Calculations on SiBr₂(CH₃)₂(ads) → SiBr₂CH₃(ads) + CH₃(ads) on W(110) with RPBE//rev-vdW-DF2 (remark: not checked against measurements) yield a Δ_rE for separately adsorbed species of -1.23 eV. With optB88-vdW//rev-vdW-DF2, we obtain for the reaction of adsorbed NH₃ with adsorbed fluorine to form adsorbed NH₂ and adsorbed HF on Al/Cu-terminated η2-CuAl(001), with cell axes ordered b < c < a (remark: not checked against measurements) a Δ_rE for separately adsorbed species of 1.40 eV. Calculations on the elementary step NH₃* → NH₂* + H* on CH₂CHCH₂-covered Rh(211) with 2.8 preadsorbed CH₂CHCH₂ per nm² (1.07 nm² surface supercell) with RPBE//rev-vdW-DF2 (remark: not checked against measurements) yield a Δ_rE for separately adsorbed species of 0.18 eV. With r2SCAN+rVV10, we obtain for the etch step (*N)3Si(NH2) + HF(g) → (*N)3SiF + NH3(g) (HF replacing NH2, with a neighbouring group of the surface as the proton's relay) on a-Si₃N₄ (NH₂ areal density = 4.3 nm⁻², NH areal density = 4.3 nm⁻²) (Si center with Si-N distances of 1.73, 1.73, 1.79 and 1.79 Å before reaction, 1.73 Å bond cleaved, 1.16 nm² simulation cell) (remark: not checked against measurements; its edge-sharing tetrahedra may be unusually reactive; one patch of a glass that a learned potential made; one site of one small amorphous model; the surface is metastable, as it has a lower form) a ΔE_rxn with reactants and products at infinite separation of -1.08 eV, a ΔE (separated reactants → adsorbed products) of -1.40 eV and a desorption energy of the gas-phase product of 0.32 eV. With RPBE//rev-vdW-DF2, we obtain for the reaction Al(CH3)Cl2* → AlCl2* + CH3* on Al-terminated Ni2Al3(10-11) (remark: this method puts whole depositions too far uphill) a Δ_rE for separately adsorbed species of 0.21 eV. Calculations on the reaction Si-C + H2S → Si-SH + H-C of one molecule with one Si-C bond in hydrogenated amorphous silicon carbide (a-SiC:H, 42 at.% H, Si₄₀C₄₄H₆₀ cell) (one Si–C bond (1.9 Å, chosen for a low saddle-point energy), Si under attack 4-fold coordinated by C, leaving C 4-fold by Si at 86°, 121° and 122° to the bond) with r2SCAN on r2SCAN+rVV10 geometries (remark: the same calculation in r2SCAN+rVV10 missed its lab check on reaction energies; the glass is a bond-switching model) yield an E(product) − E(empty glass) − E(free molecule) of 1.59 eV. With PBE0-D3(BJ) on r2SCAN+rVV10 geometries, we obtain for the reaction Si-O + NH3 → Si-NH2 + H-O of one molecule with one Si-O bond in amorphous Zn₂SiO₄ network (minimum over the sampled bonds of this type) (remark: the same calculation in r2SCAN+rVV10 missed its lab check on reaction energies; a learned potential made the glass; the search is unsure in glasses with a metal) an E(product) − E(empty glass) − E(free molecule) of -0.32 eV. Calculations on the ligand transfer F* + AlCl(CH3)2 → Cl* + AlF(CH3)2, which hands Cl to a top Ni atom (originally bonded to 5 F) on NiF2(110) (1.20 nm² cell) with r2SCAN+rVV10 (remark: not checked against measurements; the ligand ends on another atom) yield a ΔE (separated reactants → separated products) of -0.57 eV. With rev-vdW-DF2//r2SCAN+rVV10, we obtain for the etch step (*Si)2(*SiCl)GeCl + H(g) → (*Si)(*SiCl)GeHCl + *Si• (H• breaking the Ge-Si back bond, from the Ge side) on (2×1)-reconstructed Si₀.₅Ge₀.₅(100) surface with each dimer atom terminated by one chlorine atom (initial-state d(Ge–Cl) = 2.16 Å, d(Ge–Si) = 2.40, 2.41, 2.46 Å, broken bond 2.41 Å, 1.22 nm² surface cell) (remark: not checked against measurements; one random arrangement of the alloy) an energy of the product state with respect to the non-interacting reactants of -0.91 eV. Calculations on the splitting of surface-bound SiI₂OH into surface-bound SiIOH and one iodine adatom on the molybdenum/silicon-terminated (110) face of tetragonal MoSi₂ with r2SCAN+rVV10//rev-vdW-DF2 (remark: not checked against measurements) yield a Δ_rE for separately adsorbed species of 0.08 eV. Calculations on the etch step O3(g) → O (on 1 C) + O2 (on 1 C) (O3 breaking its O-O bond) on bare diamond(100), with symmetric dimers (2×1) (surface unit cell of 1.01 nm²) with HSE06-D3(BJ)//r2SCAN+rVV10 (remark: not checked against measurements; its electronic state is in doubt; r2SCAN+rVV10's magnetism here may be an artefact) yield a reaction energy ΔE_r from the isolated reactants to the product of -4.52 eV. Calculations on BH₂(ads) → BH(ads) + H(ads) on the Pt(111) surface with optB88-vdW//rev-vdW-DF2 (remark: not checked against measurements) yield a Δ_rE for separately adsorbed species of -0.78 eV.